First-principles data

CoSi<sub>2</sub>(111) (bare, Si-Co-Si termination), surface Co atom (bonded to 7 Si, and to Se of the adsorbate; 0.5 Å below the adsorbate-free surface's top heavy atom) beside reacted H2Se (split into HSe (on Co and Si) and H (on Co)), surface coverage 0.91 nm⁻² / r²SCAN+rVV10 (remark: other products may be lower) / shortest Co–Si bond length: 2.29 Å / longest Co–Si bond length: 2.40 Å / interatomic distance of the Co-Se bond (substrate to adsorbate): 2.45 Å